Task: estimate the PBE0-D3(BJ) result for the gas-phase reaction AlMe2(SiCl3) → AlMe2 + SiCl3.
Answer: Al-Si bond length to the leaving ligand in the reactant 2.465 Å, total Wiberg-Mayer bond order to the leaving ligand 0.83, relaxed bond stiffness (inverse compliance) of the bond being cleaved 128 N/m, Bader charge of the leaving ligand in the reactant -0.74 e and non-ZPE-corrected dissociation energy to fragments in their unrelaxed geometries 310 kJ/mol